First-principles data

Task: estimate the r2SCAN+rVV10 result for a gain peak (mostly the symmetric C-H stretch of CH3 bonded to O) in the infrared difference spectrum (after less before, reacting groups only, field normal to the surface, 20 cm-1 line width) of the step N-H* + SiPh(OMe)3 → N-SiPh(OMe)2* + MeOH on (0001) face of beta-Si3N4 carrying 6.0 NH2 sites and 6.0 NH sites per nm² (cell area 1.5 nm²) (remark: such values missed their lab check in r2SCAN+rVV10; the product may have lower forms).
Answer: vibrational frequency in the harmonic approximation 2987 cm^-1

Task: estimate the HISS result for O vacancy with added Se near the amorphous Al2O3/amorphous InGaZnO4 interface (0.2 Å deep in a-InGaZnO4, measured from interface 1) (remark: one site in one model; not checked against measurements).
Answer: binding energy of Se relative to a free Se atom (positive if bound), charge state 0 before and after binding 2.26 eV and energy released on binding a free Se atom, with the Fermi level at the conduction-band minimum of amorphous InGaZnO4 2.26 eV

Task: estimate the finite-field PBEsol result for those unreacted N-H bonds that were held in place (2 per cell) around the step N-H* + HfCl4 → N-HfCl3* + HCl on α-cristobalite SiO2(101) with 4.9 NH2 per nm² (1.6 nm² cell) (remark: not checked against measurements; one of several forms of this termination; each bond is taken as a local mode).
Answer: summed IR stretch intensity (before the step, E ⊥ surface) 9 km/mol

Task: estimate the rev-vdW-DF2 result for substitutional Ir at a top-layer Si site of the Si-terminated Mo3Si(110) surface.
Answer: Δz of Ir from the topmost clean-surface atoms (positive outward) 0.16 Å, shift of Ir from its lattice site 0.18 Å, r(Ir–nearest Mo) 2.61 Å, partial charge on Ir from Bader analysis -0.86 e and maximal displacement magnitude among host atoms 0.08 Å

Q: What does r2SCAN+rVV10//rev-vdW-DF2 give for AlF3(ads) → AlF2(ads) + F(ads) on Al-terminated Ni2Al3(10-11) (remark: the same calculation in rev-vdW-DF2 missed its lab check)?
A: The activation barrier relative to the adsorbed reactant is 0.85 eV and the TS energy vs. gas-phase reactant is -1.98 eV.

Q: What does PBE0-D3(BJ)/SMD//B3LYP-D4 give for the aqueous cleavage of the B-O bond of B(OH)2-OSi(OH)3 (a cluster model of borosilicate glass) by HF (6 further explicit waters, etchant at 1 mol/L, associative path) (remark: this method missed its lab check)?
A: The free energy of activation ΔG_act (25 °C, max. rise from reactants or any prior minimum) is 43.5 kJ mol⁻¹ and the log10(k_Eyring/s⁻¹) per bond at 25 °C with 1 mol/L etchant is 5.2.

Q: What does PBEsol on r2SCAN geometries give for interstitial Cr in CoSi2 (space group Fm-3m)?
A: The local magnetic moment on Cr is 1.11 μB.

Q: What does r2SCAN+rVV10 give for a shorted metal-ferroelectric-metal structure of Pca2_1 HfO2(111) with Ru(0001) as top and bottom electrodes (6 cation planes thick, hcp Ru strained to fit the film, abrupt single-domain model, polarization counted from cubic fluorite, polarized from bottom to top, with one O vacancy just under cation plane 3 from the bottom (by its place in the cubic fluorite), on a site that is threefold in the bulk, one per 45 Å², neutral cell) (remark: not checked against measurements)?
A: The vacancy–O NN distance in the optimized structure is 2.40 Å and the vacancy–Hf NN distance in the optimized structure is 2.11 Å.

Task: estimate the r2SCAN with HSE06 band edges result for Nb on Zn's site in MgZn7Se8 (space group F-43m) (an ordered alloy, on the 4b site with 4 Se neighbours at a mean 2.47 Å, in the growth that favours it most, with chemical potentials relative to the elements of -0.35 eV for Nb and -0.17 eV for Zn) (remark: not checked against measurements).
Answer: defect formation energy at the valence band maximum (q = +2) -0.21 eV, defect formation energy at the valence band maximum (q = +1) 0.34 eV and formation energy with the Fermi level at midgap 1.59 eV

Task: estimate the RPBE result for interstitial I in Ni (space group Fm-3m) (ferromagnetic, most stable site, I takes a site of Ni and pushes that atom out, I next to 12 Ni, host Ni displaced off the lattice sites).
Answer: q_Bader(I) -0.03 e, Bader atomic volume of iodine 18.0 Å^3, local magnetic moment on I 0.03 μB and change in total magnetic moment relative to the perfect crystal -3.1 μB

Task: estimate the HISS result for a defect pair of the N vacancy and substitutional Be on the Al site in 2H-AlN (total magnetic moment 1 μB for q = +1 and 0 μB for q = 0) (remark: such values missed their lab check).
Answer: full width at half maximum of the emission band at 0 K for electron capture at charge +1 0.59 eV and luminescence band width at 0 K for capture of a hole by the defect with charge 0 0.58 eV

Q: What does RPBE//rev-vdW-DF2 give for the reaction Ir(hfac)(CO)2* → Ir(CO)2* + hfac* on Ir(111) precovered with 4.3 C2H5 per nm² (1.61 nm² cell, hfac: hexafluoroacetylacetonate) (remark: the barrier may be too high, as the path starts above the reactants' lowest state; the reactant is unbound in this method, so this means little)?
A: The activation barrier relative to the adsorbed reactant is 3.01 eV.

Q: What does transition-state theory on PBEsol with r2SCAN+rVV10's prefactor give for a single Mg adatom at a type-A step edge (square microfacet) of Au(111) (remark: the same calculation in r2SCAN+rVV10 missed its lab check on barriers; the adatom is metastable, as it's lower once it enters or rearranges the surface; the prefactor is assumed, and may be tenfold off; only a scale, as the barrier is under 3 kT)?
A: The push-out rate per path for descending the step at 250 °C is 1.1e+11 s⁻¹ and the push-out rate per path for descending the step at 400 °C is 2.2e+11 s⁻¹.

Q: What does DD-PBE0 on HSE06 geometries give for Rh on Ge's site in rutile GeO2 (space group P42/mnm) (charge +1, spin 1, about D2h symmetry, nucleus: Rh with 6 O at 1.91 to 1.92 Å, part of the defect and with the most spin)?
A: The Voronoi spin population of the atom is 1.091 electrons.

Task: estimate the ωB97X-D3(BJ) result for the saddle point for the gas-phase Sn(C2H5)(CH3)3 + Zn(C2H5)2 → Sn(C2H5)2(CH3)2 + Zn(C2H5)(CH3) ligand-exchange reaction (singlet reaction channel).
Answer: breaking tin–carbon bond distance 2.57 Å, breaking-bond Sn-C MBO 0.38, breaking zinc–carbon bond distance 2.12 Å, breaking-bond Zn-C MBO 0.59, length of the developing tin–carbon bond 2.61 Å and MBO(Sn···C) for the bond being formed 0.35

Q: What does r2SCAN+rVV10 on rescaled PBEsol geometries give for the W solute atom at the (0001) surface of Ru (space group #194) (tungsten replacing a surface-layer ruthenium atom in the middle of the terrace, one solute per 8.1 Å of step, for the close-packed B step with a triangular microfacet on unreconstructed vicinal (01-19), terraces of mean width 10.5 Å separated by alternating A and B steps)?
A: The local magnetic moment on W is 0.0 μB.